Ni(001) on Ca-ended CaSnO3(010) (orthorhombic perovskite structure) / r²SCAN+rVV10 / spacing 2.02 Å
rhombohedral perovskite-structured lanthanum aluminate (10−14) with a platinum (111) overlayer / r²SCAN+rVV10 / spacing 1.98 Å
hafnium oxide (210) (polar orthorhombic hafnia type) with a sodium (110) overlayer / r²SCAN+rVV10 / spacing 1.73 Å
wolframite-structured indium tantalate (010) with a molybdenum (110) overlayer / r²SCAN+rVV10 / spacing 1.89 Å
alumina (100) (β-gallia type) with a CuPd (110) overlayer / r²SCAN+rVV10 / spacing 2.40 Å
zircon-structured hafnium silicate (100) with an iridium (111) overlayer / r²SCAN+rVV10 / spacing 2.02 Å
rock salt-structured magnesium oxide (001) with a lead (001) overlayer / r²SCAN+rVV10 / spacing 3.32 Å
zircon-structured yttrium orthovanadate (110) with a tin (100) overlayer / r²SCAN+rVV10 / spacing 2.45 Å
lithium metasilicate-structured lithium metasilicate (100) with an indium (101) overlayer / r²SCAN+rVV10 / spacing 2.63 Å
Sn(100) on ZrO2(001) (tetragonal zirconia structure) / r²SCAN+rVV10 / spacing 2.52 Å
Au(111) on B2O3(01−11) (trigonal boria structure) / r²SCAN+rVV10 / spacing 2.76 Å
Au(001) on LiTaO3(10−10) (lithium niobate structure) / r²SCAN+rVV10 / spacing 1.71 Å
Pd(001) on MgO(001) (rock salt structure) / r²SCAN+rVV10 / spacing 2.47 Å
zirconia (210) (polar orthorhombic hafnia type) with a copper (111) overlayer / r²SCAN+rVV10 / spacing 1.79 Å
ilmenite-structured zinc metatitanate (10−14) with a nickel (001) overlayer / r²SCAN+rVV10 / spacing 1.35 Å
rock salt-structured sodium chloride (110) with an indium (101) overlayer / r²SCAN+rVV10 / spacing 3.17 Å
Fe(110) on Ga2O3(010) (β-gallia structure) / r²SCAN+rVV10 / spacing 1.46 Å
Cu(111) on La2SiO5(100) (X1 oxyorthosilicate structure) / r²SCAN+rVV10 / spacing 2.21 Å
Ni(111) on SnO2(101) (rutile structure) / r²SCAN+rVV10 / spacing 1.48 Å
orthorhombic perovskite-structured sodium tantalate (010) with a platinum (001) overlayer / r²SCAN+rVV10 / spacing 2.25 Å
scheelite-structured calcium tungstate (112) with a copper (111) overlayer / r²SCAN+rVV10 / spacing 1.46 Å
Pd(001) on KBr(001) (rock salt structure) / r²SCAN+rVV10 / spacing 2.57 Å
RuAl(110) on HfO2(001) (baddeleyite structure) / r²SCAN+rVV10 / spacing 1.56 Å
spinel-structured zinc gallate (001) with a gold (111) overlayer / r²SCAN+rVV10 / spacing 1.98 Å
Al(001) on SrF2(111) (fluorite structure) / r²SCAN+rVV10 / spacing 2.18 Å
zircon-structured zirconium silicate (101) with an iridium (111) overlayer / r²SCAN+rVV10 / spacing 2.28 Å
zircon-structured hafnium silicate (100) with a titanium nitride (001) overlayer / r²SCAN+rVV10 / spacing 2.09 Å
hafnium oxide (−111) (baddeleyite type) with a bismuth (0001) overlayer / r²SCAN+rVV10 / spacing 2.34 Å
β-YF3-structured yttrium fluoride (001) with a tantalum (110) overlayer / r²SCAN+rVV10 / spacing 2.16 Å
Au(111) on HfO2(111) (baddeleyite structure) / r²SCAN+rVV10 / spacing 2.11 Å
gallium oxide (01−12) (corundum type) with a cobalt (0001) overlayer / r²SCAN+rVV10 / spacing 1.88 Å
Ag(001) on ZnF2(110) (rutile structure) / r²SCAN+rVV10 / spacing 1.99 Å